Computed values

HSE06 run on CaCdSi in F-43m finished: calculated band-gap energy = 1.01 eV